Computed values

- Nb3Co2Cu in P-3m1, #164, -2% uniaxial strain along [11-20]: HISS computed VBM–CBM gap 0.0 eV